{"compound": "intermetallic TiAl₃", "space_group": "I4/mmm", "system": "I bound to the Al vacancy, the lowest of the inequivalent Al sites, I next to 4 Ti and 8 Al", "method": "PBEsol on rescaled r2SCAN geometries", "remark": "not checked against measurements; the lowest interstitial has a host atom off its site, which may take a high barrier to reach; a lower, broken-up form of the interstitial isn't counted; includes the vacancy's move to another kind of site", "binding energy of interstitial I to the vacancy (positive if they attract, without zero-point energy) [eV]": 5.48, "binding energy of interstitial I to the vacancy (positive if they attract, with zero-point energy from r2SCAN) [eV]": 5.48}
{"compound": "Ni2Al3", "space_group": "P-3m1", "system": "I trapped at a vacancy of Ni, I next to 4 Ni and 5 Al, one Al atom moved from its own site to a site of Ni", "method": "r2SCAN+rVV10 on rescaled r2SCAN geometries", "remark": "not checked against measurements; the lowest interstitial has a host atom off its site, which may take a high barrier to reach; in the undisturbed crystal it would dissolve less, bind to vacancies much more strongly and perhaps move faster", "binding energy of interstitial I to the vacancy (positive if they attract, without zero-point energy) [eV]": 1.30, "binding energy of interstitial I to the vacancy (positive if they attract, with zero-point energy from r2SCAN) [eV]": 1.30}